Computed values

Compound & System & Method & Remark & Result \\
\hline
CH$_3$CCH adsorbate on Al/Cu-terminated θ-phase CuAl$_2$(101) & - & optB88-vdW//rev-vdW-DF2 & the same calculation in rev-vdW-DF2 missed its lab check & E$_{ads}$ (negative if bound) -1.95 eV; formation energy w.r.t. CH$_4$(g) + H$_2$(g) 2.82 eV \\
acetic acid adsorbed on bare β-Si3N4(10-10) & associative (non-dissociative) adsorption at 0.76 nm⁻² & HSE06-D3//r²SCAN+rVV10 & not checked against measurements; at best metastable, as a reacted form is lower in r2SCAN+rVV10; a bond of the surface opens & adsorption energy E$_{ads}$ (negative = exothermic) -2.74 eV \\